Computed values

Compound & Space group & Method & Result \\
\hline
BaCd2O3 & Immm & DFT (PBEsol) & volume 15.4 Å³/atom \\
BaGe$_{2}$O$_{3}$ & Imma & HSE06 hybrid DFT & theoretical electronic band gap 2.09 eV \\